DFT results

Substitutional Ba on the Si site in ZrSiO4 in I41/amd, no. 141 was studied in r2SCAN, where its d_NN(Ba–O) at q = +3 equals 2.38 Å, its displacement of Ba from the lattice site in charge state +3 equals 0.89 Å, its d_NN(Ba–O) at q = +1 equals 2.25 Å, its displacement of Ba from the lattice site in charge state +1 equals 0.83 Å, its d_NN(Ba–O) at q = 0 equals 2.28 Å and its displacement of Ba from the lattice site in charge state 0 equals 0.88 Å.